crystal & symmetry & theory & result \\
\hline
Cs$_{11}$LiMn$_4$O$_{16}$ & I-42m & r²SCAN+U & number of 5p electrons per cesium atom in filled states 5.9; occupied Cs 5p band centre relative to the VBM -8.07 eV; number of 3d electrons per manganese atom in filled states 4.8; occupied Mn 3d band centre relative to the VBM -4.13 eV; number of 2p electrons per oxygen atom in filled states 5.0; occupied O 2p band centre relative to the VBM -2.63 eV \\
Cu$_3$Pt$_3$S$_8$ & R-3m & DFT (r2SCAN) & first-neighbor distance r(Cu–S) 2.21 Å; first-neighbor distance r(Pt–S) 2.39 Å \\
SrAg & Pnma & DFT (r2SCAN) & resistivity × MFP, worst axis 30.3 ×10⁻¹⁶ Ω m² \\
Pb$_2$Mn$_3$(HPO$_4$)$_2$(PO$_4$)$_2$ & P2$_1$/c & r²SCAN+U & heat of formation -2.21 eV per atom \\